Computed values

[PET-OMat-S+D3(BJ) (machine-learned potential)] AgCl6Cs2Y (space group I4/mmm), S_Cl, sublattice concentration 1/18: substitution energy = 2.87 eV
[PBE+D3] InAlPSb (space group R3m), Sn substituting for P, 1 in 7: substitution energy = 0.56 eV
[GGA-PBEsol] ordered Sc0.25Al0.25In0.5N (space group P2/m), Cd_In (site 2 of 2), biaxially strained by -1% in the ordered crystal's own (001) plane, 1 out of 8 (remark: doubtful: it includes the strain energy of another functional's geometry): substitution energy = 1.84 eV
[DFT-LDA] Ge2N4Si (space group I-42d), In_Ge, sublattice concentration 1/8 (remark: doubtful: it includes the strain energy of another functional's geometry): substitution energy = 2.24 eV
[r²SCAN] MoN4TaW2 (space group P-3m1), Nb_Ta, sublattice concentration 1/4: substitution energy = -0.27 eV
[SevenNet-l3i5+D3(BJ) (machine-learned potential)] calcite-type SrCO3 (space group R-3c), Mg substituting for Sr, 1 in 8: substitution energy = 1.78 eV
[SevenNet-l3i5 (machine-learned potential)] MgO6Zn5 (space group P3m1), F_O (site 2 of 6), sublattice concentration 1/18: substitution energy = -0.24 eV
[GGA-PBEsol] Ba3O9TaTi2 (space group P2/m), Fe_Ti, sublattice concentration 1/4 (remark: doubtful): substitution energy = 4.54 eV